DFT results

HSE06+D3(BJ)//r2SCAN+rVV10 gives Fe_2 on the (101) surface of α-cristobalite SiO₂ bearing 4.9 F atoms per nm² (unreacted with the surface) (remark: the same calculation in r2SCAN+rVV10 missed its lab check; the two forms lie at unlike depths, so it's no preference of shape; rests on an intact structure that is metastable against reacting with the surface; the heaped form may be barely stable, or a saddle; the flat form isn't level) a heaped or upright form energy, taken relative to the flat-lying form of 0.18 eV.